OFR2 gives tetragonal Cl6Cs2CuMn [I4/mmm, No. 139] a largest spin moment on one atom of 4.078 μB.
DFT-LDA predicts that Zn substituting for Mg in Mg2Sc6CO [Fm-3m] (1 in 6) (remark: doubtful: it includes the strain energy of another functional's geometry) has a substitution energy of -0.7 eV.
HISS predicts that tetragonal Al2CrGa [I4/mmm, No. 139] has a density of states within about 0.4 eV of the Fermi level of 0.214 states/eV per atom and a largest spin moment on one atom of 3.533 μB.
MS-PBEl predicts that tetragonal CrNbRuTa (110) [P4mm, No. 99] (slab thickness = 8.7 Å) (remark: doubtful: the cells may be in different spin or electronic states, so their differences needn't come from the stated change) has a work function of 4.5 eV.